Q: What does r2SCAN+rVV10 give for amorphous C65H30Si5 at 2.568 g/cm³ (remark: a learned potential made the glass)?
A: The modulus of elasticity in tension is 337 GPa, the mean coordination number (MCN) is 3.66, the avg. bond length is 1.566 angstrom, the ΔE_form is 0.332 eV/atom and the hydrostatic pressure P is 19 GPa.

Task: estimate the r2SCAN+rVV10 result for a-SiC0.695 (ρ = 2.500 g/cm³) (remark: a learned potential made the glass).
Answer: modulus of elasticity in tension 195 GPa, avg. bond length 2.011 angstrom, ΔE_form 0.260 eV/atom and hydrostatic pressure P -8.5 GPa

Task: estimate the r2SCAN+rVV10 result for a-Si0.849N0.151:H (14 at.% H, ρ = 2.498 g/cm³) (remark: a learned potential made the glass).
Answer: modulus of elasticity in tension 123 GPa, avg. bond length 2.189 angstrom, ΔE_form -0.00814 eV/atom and hydrostatic pressure P 4.4 GPa

Task: estimate the r2SCAN+rVV10 result for a-Si0.727B0.273:H (45 at.% H, ρ = 1.785 g/cm³) (remark: a learned potential made the glass).
Answer: modulus of elasticity in tension 62.3 GPa, mean coordination number (MCN) 4.39, avg. bond length 2.193 angstrom, ΔE_form 0.158 eV/atom and hydrostatic pressure P 0.85 GPa

Q: What does r2SCAN+rVV10 give for a-Si0.495C0.505:H (7 at.% H, ρ = 2.672 g/cm³) (remark: a learned potential made the glass)?
A: The modulus of elasticity in tension is 254 GPa, the avg. bond length is 1.921 angstrom, the ΔE_form is 0.160 eV/atom and the hydrostatic pressure P is -7.2 GPa.

Q: What does r2SCAN+rVV10 give for a-Si0.135B0.108C0.757:H (26 at.% H, ρ = 2.623 g/cm³) (remark: a learned potential made the glass)?
A: The modulus of elasticity in tension is 295 GPa, the avg. bond length is 1.650 angstrom, the ΔE_form is 0.343 eV/atom and the hydrostatic pressure P is 16 GPa.

Q: What does r2SCAN+rVV10 give for a-Si0.849C0.151:H (47 at.% H, ρ = 2.000 g/cm³) (remark: a learned potential made the glass)?
A: The modulus of elasticity in tension is 71.7 GPa, the mean coordination number (MCN) is 4.04, the avg. bond length is 2.293 angstrom, the ΔE_form is 0.100 eV/atom and the hydrostatic pressure P is 5.9 GPa.

Q: What does r2SCAN+rVV10 give for a-C:H (11 at.% H, ρ = 2.310 g/cm³) (remark: a learned potential made the glass)?
A: The modulus of elasticity in tension is 295 GPa, the mean coordination number (MCN) is 3.22, the avg. bond length is 1.453 angstrom, the ΔE_form is 0.485 eV/atom and the hydrostatic pressure P is 2.7 GPa.

Q: What does r2SCAN+rVV10 give for amorphous silicon-nitrogen-oxygen-hydrogen (30 at.% Si, 37 at.% N, 6 at.% O and 27 at.% H, ρ = 2.627 g/cm³) (remark: a learned potential made the glass)?
A: The modulus of elasticity in tension is 156 GPa, the avg. bond length is 1.742 angstrom, the ΔE_form is -0.926 eV/atom and the hydrostatic pressure P is 4.0 GPa.

Q: What does r2SCAN+rVV10 give for a-Si:H (5 at.% H, ρ = 2.243 g/cm³) (remark: a learned potential made the glass)?
A: The modulus of elasticity in tension is 110 GPa, the avg. bond length is 2.362 angstrom, the ΔE_form is 0.263 eV/atom and the hydrostatic pressure P is -0.60 GPa.

Task: estimate the r2SCAN+rVV10 result for a-Si0.217B0.59C0.193:H (17 at.% H, ρ = 1.909 g/cm³) (remark: a learned potential made the glass).
Answer: modulus of elasticity in tension 126 GPa, mean coordination number (MCN) 4.67, avg. bond length 1.851 angstrom, ΔE_form 0.232 eV/atom and hydrostatic pressure P -3.5 GPa

Task: estimate the r2SCAN+rVV10 result for a-Si:H (24 at.% H, ρ = 2.107 g/cm³) (remark: a learned potential made the glass).
Answer: modulus of elasticity in tension 83.0 GPa, mean coordination number (MCN) 4.00, avg. bond length 2.341 angstrom, ΔE_form 0.222 eV/atom and hydrostatic pressure P 1.9 GPa